DFT results

HSE06-D3(BJ)//r2SCAN+rVV10 gives the reaction O-H* + MoOCl4 → O-MoOCl3* + HCl at a full inhibitor layer of ethanol (bound by EtOH + OH* → C2H5O* + H2O; 3.4 per nm²) on amorphous SiO2 with 4.1 OH per nm² (1.45 nm² cell) (remark: not checked against measurements; one patch of a glass that a learned potential made; the slab has a lower form) an apparent barrier (transition state vs. separated reactants) of 1.27 eV, an energy barrier with respect to the adsorbed state of 2.06 eV, a ΔE_TS, inhibited minus uninhibited surface, each at its best site of 1.68 eV, a reaction energy to the adsorbed products, relative to the separated reactants of 0.67 eV and an E(separated products) − E(separated reactants) of 0.23 eV. ωB97X-D3(BJ) predicts that gaseous Si(SiMe3)F2⁺ (singlet, cation of: difluoro(trimethylsilyl)silicon) has a Hirshfeld (stockholder) charge of the central Si of 0.72 e, a Hirshfeld charge on the trimethylsilyl ligand of 0.52 e and a Hirshfeld (stockholder) charge of each F atom of -0.12 e. r²SCAN predicts that a Zn atom (bonded to 3 O; to 4 O without the defect; 2.43 Å from the defect) at an O vacancy holding one H (charge -1; as H on metal; the missing O was bonded to 1 In, 1 Ga and 2 Zn; nearest metals Ga at 1.9 Å, Zn at 2.4 Å, Zn at 2.5 Å, In at 2.9 Å and Ga at 3.4 Å) in amorphous InGaZnO4 cooled from the melt at 270 K/ps (remark: such values missed their lab check; a learned potential made the glass; it may ionize in a larger cell; metals trap two of the electrons, and in HSE06 such forms are almost never as stable as charge +1) has a ⁶⁷Zn quadrupole coupling constant (C_Q) of 59.1 MHz and an electric field gradient asymmetry parameter of 0.23. harmonic transition-state theory on rev-vdW-DF2 gives PF3* → PF2* + F* on the Al-terminated RuAl(100) surface (remark: this method missed its lab check on barriers; the saddle has no imaginary mode on a rigid slab) a base-10 logarithm of the per-site reverse rate constant in s⁻¹ at 300 °C and unit coverages of 8.4 and a log10 of the reaction probability per incident gas molecule at 300 °C of 0.0. TASK gives a Ge vacancy near the interface of SiO2 on relaxed Si0.75Ge0.25(001) (7.9 Å into the Si0.75Ge0.25 from interface 1, at a site bonded to 1 Ge + 3 Si) (remark: one site in one model; one charge is only metastable; the same calculation in HSE06 missed its lab check) a thermodynamic charge transition level ε(+2/+1) referenced to the Si0.75Ge0.25 valence band maximum of -0.58 eV and a thermodynamic charge transition level ε(+1/0) referenced to the Si0.75Ge0.25 valence band maximum of -0.09 eV. r2SCAN+rVV10 predicts that an isolated HfO2(100) slab of 8 cation layers cleaved from the bulk polar orthorhombic Pmn21 phase (pristine surface, indexed using lattice parameters 3.4, 5.1 and 3.8 Å) (remark: not checked against measurements; the k-mesh can miss a band edge) has an ionisation potential averaged over the two faces of 5.66 eV, an EA (average of both surfaces) of 1.97 eV and a theoretical electronic band gap (counting any surface states) of 3.69 eV. LAK on r2SCAN geometries predicts that an In atom (neighbours O at 2.04, 2.10, 2.17 and 2.33 Å; H at 1.80 and 2.35 Å; nearest metal Zn at 2.98 Å; 1.8 Å from the defect) at an O vacancy holding two H (charge 0; as two H on metals; the missing O was bonded to 3 In; nearest metals In at 2.0 Å, In at 2.3 Å, In at 2.8 Å, Zn at 3.5 Å and Zn at 3.6 Å) in amorphous In-Zn oxide (In:Zn = 1:5) (remark: such values missed their lab check, which had only other elements; a learned potential made the glass) has a ¹¹⁵In quadrupolar coupling constant C_Q of 373 MHz and an electric field gradient asymmetry parameter of 0.36. HSE06-D3//r2SCAN+rVV10 predicts that AlMe3 adsorbed on hydroxylated bixbyite In2O3(111), with 3.4 bridging OH per nm² (molecularly adsorbed at 0.56 per nm²) (remark: not checked against measurements; counts from the monomer, though the vapour can be largely dimers; at best metastable, as a reacted form is lower in r2SCAN+rVV10) has an adsorption energy (negative if bound) of -2.24 eV. harmonic transition-state theory on r2SCAN+rVV10//rev-vdW-DF2 predicts that the reaction of adsorbed PtCl2(CO)2 with adsorbed SiH3 to give adsorbed PtCl(CO)2 and SiH3Cl on silicon-terminated PtSi(011) (lattice constants b < a < c) (remark: the same calculation in rev-vdW-DF2 missed its lab check on barriers; a pose with a barely broken bond is lower; the barrier may be far too high, as the path may not begin at the reactant's lowest pose; further bonds break past the saddle) has a lg(k_f/s⁻¹) at 200 °C, site-normalised, unit coverages of 7.0, a lg(k_f/s⁻¹) at 300 °C, site-normalised, unit coverages of 7.9 and a lg(k_f/s⁻¹) at 400 °C, site-normalised, unit coverages of 8.4. r2SCAN+rVV10 gives polar orthorhombic (Pca21) ZrO2 with Ba on 9.38% of the cation sites and compensating vacancies on 4.69% of the O sites (stress-free, one quasi-random Zr29Ba3O61 cell, single domain, axis 1 the long one and 3 along the polarization as counted from fluorite) (remark: the polar phase is strongly distorted) a clamped-ion e33 of 0.36 C m⁻², an internal-strain contribution to the piezoelectric constant e33 of -1.39 C m⁻² and a clamped-ion component C33 of the elastic tensor of 397 GPa. HSE06+rVV10 on r2SCAN+rVV10 geometries gives one Hf atom on a free-standing graphene membrane with a H-terminated nanopore made by removing one six-membered ring, with 6 rim atoms bearing one H each (remark: the same calculation in r2SCAN+rVV10 missed its lab check; a lower state that displaces an atom of the sheet isn't counted) a binding energy at the global-minimum site with respect to the free atom, positive if bound of 2.16 eV and an energy of the lowest-energy site referenced to the adatom on the pristine sheet of -0.53 eV. r2SCAN+rVV10 predicts that the reaction C4H10O3P* + H2 → BuPO3H2 + H* at a full inhibitor layer of butylphosphonic acid (bound by BuPO3H2 + OH* → PC4H10O3* + H2O; 5.4 per nm²) on amorphous Al2O3 surface with an OH density of 7.2 nm⁻² (1.11 nm² surface unit cell) (remark: this method missed its lab check on layers' densities and losses; one patch of a glass that a learned potential made; other bonds change too; the reference surface relaxed to a lower form; the slab has a lower form) has an E(separated products) − E(separated reactants) of 2.76 eV and a desorption energy E_des of the gas-phase product of 1.11 eV. r2SCAN-D4//PBE0-D3(BJ) gives the gas-phase reaction HfCl4(PH3) → HfCl4 + PH3 (remark: not checked against measurements) a reaction enthalpy for bond cleavage at 298 K of 38.9 kJ mol⁻¹. PBEsol on r2SCAN geometries predicts that one impact of a neutral 5 eV F atom on bare Mo(110) (incident along the normal, aimed at a point 0.1 Å from the highest Mo atom, on a line that passes 0.10 Å from Mo at the top and 1.47 Å from Mo 2.1 Å below the top, slab at 0 K, at the moment of the greatest force on the projectile) (remark: not checked against measurements; one trajectory, not a mean) has a system potential energy measured from that of the unperturbed target and the free projectile of 3.46 eV. r2SCAN + Boltzmann transport with a constant relaxation time gives Au2Nb [P6/mmm] (r2SCAN-relaxed structure) (remark: this method missed its lab check on Hall coefficients for a constant mean free path; the lattice has imaginary phonons at 295 K in one or more functionals; a component's sign depends on the scattering that is assumed; so anisotropic that a polycrystal's value can lie far from the mean) a low-field Hall coefficient R_0 for H ∥ a at T = 295 K of 0.564 ×10⁻¹⁰ m³/C, a low-field ordinary R_H (295 K, H ∥ c) of 18.1 ×10⁻¹⁰ m³/C and an ordinary R_H at 295 K (low-field limit, directional average, negative if electron-like) of 6.41 ×10⁻¹⁰ m³/C. HSE06 predicts that the As interstitial in 3C-GaP (chemical potentials referenced to the elemental phases) (remark: a lower state may be missing; the guest may have taken a host atom's site; not checked against measurements) has a formation energy E_f of the defect with charge +3 for a Fermi level at the top of the valence band of 3.28 eV and a formation energy E_f of the defect with charge +1 for a Fermi level at the top of the valence band of 3.48 eV. transition-state theory on r2SCAN+rVV10 predicts that the reaction [C6H5N]H* + Ru(dmpd)2 → [C6H5N]Ru(dmpd)* + Hdmpd (Ru(dmpd)2 = bis(2,4-dimethylpentadienyl)ruthenium) at a full inhibitor layer of aniline (bound by aniline → C6H6N* + ½ H2; 1.9 per nm²) on clean Ru(0001) (cell footprint 1.57 nm², gas pressure set to 10 Pa) (remark: not checked against measurements; a spectator ligand has slipped on or left its metal; with estimated vibrations) has a log10 of the net turnover frequency in s⁻¹ at 150 °C, neglecting competing reactions of -15.9, a log10 of the net turnover frequency in s⁻¹ at 250 °C, neglecting competing reactions of -13.4 and a log10 of the net turnover frequency in s⁻¹ at 350 °C, neglecting competing reactions of -11.7. B2GP-PLYP-D3(BJ)//ωB97X-D3(BJ) predicts that dissociative electron attachment to gas-phase SiHF yielding F⁻ and SiH (remark: not checked against measurements) has a thermochemical threshold at 0 K of 2.75 eV. rev-vdW-DF2//r2SCAN+rVV10 predicts that the reaction N-H* + N-AlMeCl* → (N)2AlCl* + CH4 (later ligand exchange; following N-H* + AlMe2Cl → N-AlMeCl* + CH4; the grafted Al is bonded to one N and one NH2 of the surface) on AlN(10-10), with one NH2 on each top Al and one H on each top N (0.93 nm² cell) (remark: not checked against measurements; may be largely strain) has an energy change of reaction, final state = separated products of 0.53 eV, a reaction energy to the adsorbed products, before desorption of 0.38 eV and a desorption energy E_des (gaseous product) of 0.14 eV. PBE0-D3(BJ)/SMD//B3LYP-D4 predicts that the aq. reaction forming SnF2(OH)2 plus Sn(OH)4 from HF plus Sn(OH)3(OSnF(OH)2) (undissociated solutes at 1 mol L⁻¹ in pure water, no explicit solvent molecules) (remark: checked against only a few measurements; the continuum hydrates HF too weakly) has a Gibbs free energy of reaction at 25 °C of -24.3 kJ mol⁻¹. harmonic transition-state theory on RPBE//rev-vdW-DF2 gives the reaction Al(CH3CH(CH2)CH3)2(Me-amd)* → Al(CH3CH(CH2)CH3)(Me-amd)* + CH3CH(CH2)CH3* on Al/Ni-terminated NiAl(110) (Me-amd: N,N'-dimethylacetamidinate) a base-10 logarithm of the per-site reverse rate constant in s⁻¹ at 300 °C and unit coverages of 4.6 and a log10 of the reaction probability per incident gas molecule at 300 °C of -16.8. ωB97X-D3(BJ) predicts that an intermediate in the gas-phase exchange of ligands between RhCl(CO)2 and AlI3 to give RhI(CO)2 and AlClI2 (spin multiplicity 1, containing both the breaking and the forming bonds) has an Al–Cl separation for the bond created by the reaction of 2.21 angstrom and a Mayer bond order of the Al–Cl bond formed in the reaction of 0.78. scalar-relativistic r2SCAN gives an isolated pair of neutral Rb and Sb atoms (lowest electronic state found, spin-unrestricted) a ⟨S²⟩(R = 0.3 Å) of 6.04, a ⟨S²⟩(R = 0.35 Å) of 6.02, a ⟨S²⟩(R = 0.4 Å) of 2.00, a ⟨S²⟩(R = 0.45 Å) of 6.01, a ⟨S²⟩(R = 0.5 Å) of 6.01 and a ⟨S²⟩(R = 0.6 Å) of 6.01. r²SCAN predicts that a Zn atom (bonded to 4 O; 2.26 Å from the defect) at interstitial H (charge +1; as a hydroxyl; nearest metals Zn at 2.3 Å, Zn at 2.5 Å, Zn at 2.5 Å, In at 2.6 Å and In at 2.7 Å) in amorphous In-Ga-Zn oxide (In:Ga:Zn = 3:1:2) (remark: such values missed their lab check; a learned potential made the glass; the sign means little, as η is near 1) has a ⁶⁷Zn quadrupole coupling constant (C_Q) of -21.0 MHz and an electric field gradient asymmetry parameter of 0.91. HSE06 predicts that Zn on Si's site next to interstitial Cu in diamond cubic Si [Fd-3m] (charge +1, spin 1, about C3v symmetry, nucleus: Cu with 1 Zn at 2.34 Å and 6 Si at 2.55 to 2.58 Å, part of the defect, 2.58 Å from the atom with the most spin) (remark: the ground state is unsure; probably depends on the cell's size) has a spin-up minus spin-down electron count in the atom's Voronoi cell of 0.091 electrons, an integrated s spin density inside the atomic PAW sphere of -0.005 electrons, a net p-electron spin within the atom's projector augmented-wave sphere of 0.005 electrons and an atomic d spin population ρ_d (PAW sphere) of 0.079 electrons. scalar-relativistic r2SCAN gives an isolated neutral Y–Ir atom pair (collision treated classically, repulsive wall only, lowest state found, as a function of relative translational energy) (remark: not checked against measurements) a transport cross section at 100 eV of 4.81 Å², a transport cross section at 300 eV of 3.26 Å², a transport cross section at 1000 eV of 1.93 Å² and a transport cross section at 3000 eV of 1.07 Å². transition-state theory on r2SCAN+rVV10 predicts that the reaction Si-N + H2 → Si-H + H-N of one molecule with one Si-N bond in silicon-rich a-SiN:H ([H] = 13 at.%, cell composition Si52N56H16) (for one representative 1.71 Å Si–N bond, attacked Si coordinated by 4 N, leaving N by 3 Si, at 105° and 117° to the breaking bond) (remark: not checked against measurements; the glass is a bond-switching model; other bonds change too; the attacked bond doesn't fully break; no tunnelling or back reaction) has a common logarithm of the preexponential factor A in s⁻¹ (T = 900 °C, zero-point contribution included) of 10.9. ωB97M-V/SMD//B3LYP-D4 gives the first transition state in the aqueous cleavage of the Si-Si bond of SiH2(OH)-SiH(SiH3)2 (a cluster model of silicon) by HF (3 further explicit waters, etchant at 1 mol/L, associative path; at this point: Si-F forms and H transfer) a Si(central)–Si(leaving) Wiberg index of 0.94, an IAO-derived charge of the silicon center of 0.93 e, an IAO partial charge of the leaving silicon atom of -0.02 e and a Wiberg index for the partially formed Si-F bond of 0.19. r²SCAN gives a Ga atom (bonded to 4 O; 3.67 Å from the defect) at an O vacancy (charge 0; the missing O was bonded to 2 Ga and 1 Zn; nearest metals Zn at 1.6 Å, Ga at 1.6 Å, Ga at 1.6 Å, Ga at 3.1 Å and Ga at 3.3 Å) in amorphous multicomponent oxide with In, Ga and Zn cations in a mole ratio of 1:2:1 (remark: such values missed their lab check; a learned potential made the glass; the sign means little, as η is near 1) a ⁷¹Ga quadrupole coupling C_Q (eQV_zz/h) of 21.5 MHz and an electric field gradient asymmetry parameter of 0.90. r2SCAN + T-matrix and Boltzmann transport gives a Ca atom occupying a Si lattice site in β-N4Si3 (charge state -2, free-carrier scattering neglected, defect concentration 1 × 10²⁰ cm⁻³, directionally averaged) (remark: this method missed its lab check on dopants that give free carriers; the defect's scattering is probably a little low; this method makes the pure crystal's conductivity far too high) a lattice contribution to thermal conductivity at room temperature including boundary scattering with L_b = 20 nm of 15.3 W/(m·K), a lattice contribution to thermal conductivity at room temperature including boundary scattering with L_b = 100 nm of 25.0 W/(m·K) and a lattice contribution to thermal conductivity at room temperature including boundary scattering with L_b = 1000 nm of 35.5 W/(m·K). HSE06 predicts that polar orthorhombic (Pca21) HfO2 with La on 6.25% of the cation sites, Si on 3.12% of the cation sites and compensating vacancies on 1.56% of the O sites (stress-free, one quasi-random Hf29La2SiO63 cell) (remark: not checked against measurements; a more distorted form of the stress-free polar phase is lower) has an a-axis lattice constant of 5.286 angstrom, a b-axis length of 5.076 angstrom and a c-axis lattice parameter of 5.102 angstrom. r²SCAN predicts that CsCl-type AuCd (r2SCAN-relaxed structure) (remark: the lattice has imaginary phonons at 295 K in one or more functionals) has a ⟨v_F⟩ of 15.9 ×10⁵ m/s.